{"formula": "chalcopyrite ZnSnAs2", "case": "neutral Zn vacancy defect (v_Zn)", "xc": "r²SCAN with the RPA's correction", "RPA-corrected zinc vacancy formation energy [eV]": 2.47}